Crystal; Functional; Remark; Reaction enthalpy at 298 K [eV]
reaction Ti(C6H6)2(g) + 2 SiCl4(g) + 7 H2(g) → TiSi2(s) + C6H6(g) + 3 C2H4(g) + 8 HCl(g); ωB97M(2) with measured sublimation enthalpies and rev-vdW-DF2's formation energy of the solid; the same calculation in ωB97M-V missed its lab check; 4.97
reaction ScCp3(g) + SiH3N(CH3)2(g) → ScSi(s) + 3 CpH(g) + CH3NCH2(g) + 1/2 H2(g); CCSD(T) with measured sublimation enthalpies and rev-vdW-DF2's formation energy of the solid; -; 3.01